First-principles data

compound  system  functional  remark  difference of the Zr 3d binding energy from that of gaseous ZrF4 (the solid's counted from the Fermi level, and the gas's from the vacuum level) [eV]
monoclinic ZrO2(010) between TiN(001) electrodes  Zr atom (bonded to 4 O at 1.92 to 2.10 Å, 1 Cl at 2.61 Å and 1 N at 2.87 Å; bonded to the added Cl; 2.8 Å into the monoclinic ZrO2(010) from the electrode's outer plane) at Cl on O's site (2.3 Å into the monoclinic ZrO2(010) from the electrode's outer plane) in a stack  LAK ΔSCF on r²SCAN geometries  atoms' shifts narrowly missed their lab check; one small model of the interface; the stack has a lower, rebuilt form; includes a wider rearrangement of the stack; the stack's own moments are left out; a final state screened by an electron from the metal, up to 1 eV under the poorly screened one; the oxide's binding energies are probably too high  -9.24